First-principles data

At the LDA level, antipolar orthorhombic Pbca HfO2 (coherent with the (011) plane of the polar phase at +1% biaxial strain, in its own most stable orientation) (remark: not checked against measurements) shows an energy relative to the polar orthorhombic Pca2_1 film of -14.7 meV per formula unit.

According to r2SCAN, P42/nmc tetragonal HfO2 containing 6.25% cerium on the metal sites (epitaxially strained to the (001) plane of the polar phase at -2% biaxial strain, in its own lowest-energy orientation, single Hf30Ce2O64 SQS) (remark: the same calculation in r2SCAN+rVV10 missed its lab check) has an energy relative to the polar orthorhombic Pca2_1 film of 61.1 meV per formula unit.

According to r2SCAN+rVV10, Al-doped orthorhombic Pbcn HfO2 with 6.25% of cation sites doped and charge-compensating O vacancies on 1.56% of O sites (epitaxially strained to the (001) plane of the polar phase at -2% biaxial strain, in its own lowest-energy orientation, single Hf30Al2O63 SQS) (remark: not checked against measurements) has an energy relative to the polar orthorhombic Pca2_1 film of 18.9 meV per formula unit.